{"compound": "AgBi3", "space_group": "P-1, no. 2", "method": "r2SCAN+rVV10", "mass density [g cm⁻³]": 9.90, "signed distance to the hull of all other phases (positive above) [meV atom⁻¹]": 28, "E_coh per atom [eV per atom]": 2.67, "DOS(EF) [per eV per atom]": 0.18}
{"compound": "HgNiSe2", "space_group": "P6_3/m, no. 176", "method": "r2SCAN+rVV10", "net magnetization [μ_B/atom]": 0.00}
{"compound": "CrIr2Ag", "space_group": "C2/m", "method": "DFT-r2SCAN", "atomic volume [Å³/atom]": 14.5}
{"compound": "ZnCO3·5H2O", "space_group": "P-1, no. 2", "method": "r2SCAN+rVV10", "compression modulus [GPa]": 26}
{"compound": "Fe4RhPd", "space_group": "P3m1, no. 156", "method": "DFT-r2SCAN", "mass density [g cm⁻³]": 9.16, "signed distance to the hull of all other phases (positive above) [meV atom⁻¹]": 69, "E_coh per atom [eV per atom]": 4.78, "DOS(EF) [per eV per atom]": 0.93}
{"compound": "FeAlBO4", "space_group": "Pnma, no. 62", "method": "r2SCAN+U", "atomic volume [Å³/atom]": 9.0}
{"compound": "NbVO4F2", "space_group": "P2_1, no. 4", "method": "r2SCAN+rVV10", "mass density [g cm⁻³]": 3.92, "signed distance to the hull of all other phases (positive above) [meV atom⁻¹]": 64, "E_coh per atom [eV per atom]": 5.95}
{"compound": "Al3CO2", "space_group": "R-3m", "method": "r2SCAN+rVV10", "mass density [g cm⁻³]": 3.42, "signed distance to the hull of all other phases (positive above) [meV atom⁻¹]": 314, "E_coh per atom [eV per atom]": 5.75, "DOS(EF) [per eV per atom]": 0.18}
{"compound": "BiScO2", "space_group": "P-1", "method": "r2SCAN+rVV10", "atomic volume [Å³/atom]": 16.8}
{"compound": "AuZn2Bi", "space_group": "P2_1/m, no. 11", "method": "r2SCAN+rVV10", "E_form [eV per atom]": -0.12}
{"compound": "BaIn2Ge2As2", "space_group": "R-3m, no. 166", "method": "r2SCAN+rVV10", "mass density [g cm⁻³]": 5.66, "signed distance to the hull of all other phases (positive above) [meV atom⁻¹]": 38, "E_coh per atom [eV per atom]": 3.65, "DOS(EF) [per eV per atom]": 0.02}
{"compound": "PtO(NO3)2", "space_group": "I-4, no. 82", "method": "r2SCAN+rVV10", "E_form [eV per atom]": -0.26}